DFT results

| Formula | Symmetry | System | Functional | Result |
|---|---|---|---|---|
| half-Heusler ZrCoBi | - | +1% [110] uniaxial strain | AM05 | atomic volume 19.3 Å³/atom |
| ordered Cd₀.₂Zn₀.₈Se₀.₆Te₀.₄ | No. 160 | - | hybrid DFT (HSE06) | calculated minimum direct band gap 0.874 eV |